Computed values

Formula	System	Theory	Remark	Result
CHNC(a) → CH(a) + CN(a) on the molybdenum (111) surface	-	harmonic transition-state theory on r2SCAN+rVV10//rev-vdW-DF2	the same calculation in rev-vdW-DF2 missed its lab check on barriers	log₁₀ of the forward rate constant kf (s⁻¹) at 200 °C 6.9; log₁₀ of the forward rate constant kf (s⁻¹) at 300 °C 8.0; log₁₀ of the forward rate constant kf (s⁻¹) at 400 °C 8.8; log10 kb (s⁻¹ per site, unit coverages) at 300 °C -2.4
reaction Ru(Me-amd)2(CO)2* + O* → Ru(Me-amd)2(CO)* + CO2* on Ru(10-11)	Me-amd: N,N'-dimethylacetamidinate	harmonic transition-state theory on RPBE//rev-vdW-DF2	only an estimate, as no saddle converged	log10 of the forward rate constant in s⁻¹ at 200 °C, per site at unit coverages -3.7; log10 of the forward rate constant in s⁻¹ at 300 °C, per site at unit coverages -0.8; log10 of the forward rate constant in s⁻¹ at 400 °C, per site at unit coverages 1.3; log10 kb (s⁻¹ per site, unit coverages) at 300 °C 3.3
Rh–O bond scission of RhO* to Rh* + O* over Rh(211)	-	harmonic transition-state theory on rev-vdW-DF2	this method missed its lab check on barriers	log₁₀ of the forward rate constant kf (s⁻¹) at 200 °C 6.1; log₁₀ of the forward rate constant kf (s⁻¹) at 300 °C 7.3; log₁₀ of the forward rate constant kf (s⁻¹) at 400 °C 8.1; log10 kb (s⁻¹ per site, unit coverages) at 300 °C 8.4
reaction between adsorbed H2O and one oxygen adatom to yield 2 surface-bound OH species on the Al/Sc-terminated (111) face of Al3Sc	-	harmonic transition-state theory on optB88-vdW//rev-vdW-DF2	the same calculation in rev-vdW-DF2 missed its lab check on barriers	log10 of the forward rate constant in s⁻¹ at 200 °C, per site at unit coverages 8.0; log10 of the forward rate constant in s⁻¹ at 300 °C, per site at unit coverages 8.7; log10 of the forward rate constant in s⁻¹ at 400 °C, per site at unit coverages 9.2; log10 kb (s⁻¹ per site, unit coverages) at 300 °C 9.4